{"compound": "tetragonal Al3BN4", "space_group": "P-42m, no. 111", "system": "point defect Li_i^0, under +2.4% of biaxial strain in the (001) plane, 32-atom cell", "method": "r2SCAN", "total spin moment ms of the cell [Bohr magnetons]": 1, "maximum spin magnetic moment on a single atom [Bohr magnetons]": 0.185}
{"compound": "MgO", "space_group": "Fm-3m", "experiment": "static permittivity = 9.65", "method": "PBE", "static dielectric constant ε0": 10.7}
{"compound": "LiNbO3-type TaLiO3(11-20)", "system": "7.8 Å film", "method": "PBE", "mean nearest-neighbour distance [Å]": 1.914, "distance between the top and bottom atomic planes of the slab [Å]": 7.826, "minimum atomic pair distance r_min [Å]": 1.803}
{"compound": "wurtzite ZnSe(10-10)", "space_group": "P6_3mc, no. 186", "system": "3.4 Å film", "experiment": "ZnSe (cubic, F-43m): electron affinity = 4.09 eV", "method": "LDA", "electron affinity [eV]": 3.51}